Calculations on PuHCl6 (space group C2/c) with HSE yield a calculated least direct gap of 2.06 eV.

Calculations on ZrPoS (space group P3m1) with r²SCAN+rVV10 yield a field gradient Vzz (S) of 0.48 ×10²¹ V/m², a field gradient's asymmetry (S) of 0.00, a quadrupole coupling size (S) of 0.800 MHz and a highest NQR line (S) of 0.400 MHz.

Calculations on RuMo2Te4 (space group P1) with HSE yield a calculated least direct gap of 0.70 eV, a calculated band gap with spin-orbit coupling of 0.35 eV and a calculated least direct gap with spin-orbit coupling of 0.52 eV.

With r²SCAN, we obtain for Ru2ScSi2 (space group I4/mmm) a colour CIELAB (L*) of 74, a colour CIELAB (a*) of -1, a colour CIELAB (b*) of 7 and a colour CIELAB (C*) of 7.

With r²SCAN+U, we obtain for NiGe(BO3)2 (space group R-3) a site moments (Ni) of 1.74 μB.

With r²SCAN+rVV10, we obtain for iodine pentachloride (ICl5) (space group Pm) a unscreened plasma energy of free electrons of 2.03 eV, a least unscreened plasma energy over polarisations of 0.12 eV, a lowest plasmon of 5.29 eV, a sunlight absorbed by an opaque piece of 75 %, a daylight through a 10 nm film of 82 % and a width of hyperbolic range of 0.54 eV.

With r²SCAN, we obtain for Zn2Ag2Mg7 (space group Imm2) a density of 3.92 g/cm³.

With r²SCAN, we obtain for Sc4IrCu3 (space group P4/mmm) a reflectance (450 nm) of 30 %, a reflectance (550 nm) of 40 %, a reflectance (633 nm) of 45 % and a reflectance (650 nm) of 46 %.